Simulation summary

Calculations on trigonal RuKAsO6 [No. 149] with r²SCAN yield a mean atomic volume of 14.4 Å3/atom.